At the DFT (r2SCAN) level, Ba3Pt2AuAs3 (R32) (remark: doubtful) shows a ΔE<sub>mix</sub> vs. P-6m2 BaAuAs and P-6m2 BaPtAs of -6.535 meV/atom.